Calculated properties

crystal & symmetry & system & functional & remark & result \\
\hline
CSe & Pnma, #62 & - & r2SCAN+D3(BJ) & doubtful & length of lattice vector b 6.562 angstrom; lattice constant c 4.132 angstrom \\
C2BrNO & P-1 & at 1.5 GPa & HSE06+D3 & - & length of lattice vector b 6.780 angstrom; lattice constant c 7.306 angstrom; density ρ 2.554 g/cm^3; mean nearest-neighbour (NN) spacing 1.315 angstrom; shortest O–neighbor distance in the first coordination shell 1.192 angstrom; longest center-to-vertex distance in the O coordination polyhedron 1.192 angstrom \\